DFT results

Ga2O3 in the amorphous state, O atom (bonded to 3 Ga; 3.89 Å from the defect) at an O vacancy holding one H (charge +1; as H on metal; the missing O was bonded to 3 Ga; nearest metals Ga at 2.0 Å, Ga at 2.0 Å, Ga at 2.2 Å, Ga at 3.1 Å and Ga at 3.3 Å) | r2SCAN (remark: not checked against measurements; a learned potential made the glass; without the cell's charged background, about 0.2 eV higher per unit of positive charge; with the core hole its sign may differ) | initial-state O 1s binding-energy shift (relative to its element's mean in the defect-free film) 0.43 eV | initial-state O 1s binding-energy shift (relative to the same atom without the defect) 0.10 eV
substitutional Mn at the Co site of the coincident-site heterointerface between Si-terminated CoSi2(111) and a two-layer graphene stack, one solute atom per 1.10 nm², matched at 3:7 surface cells, rotated by 10.9°, graphene strained by 0.1% and 0.1% | rev-vdW-DF2 (remark: the same calculation in r2SCAN missed its lab check; an idealized interface, with no sites tried inside the graphene) | Rice-Wang change in the work of separation per solute atom (negative if embrittling) (solute on the CoSi2 fracture surface) 0.01 eV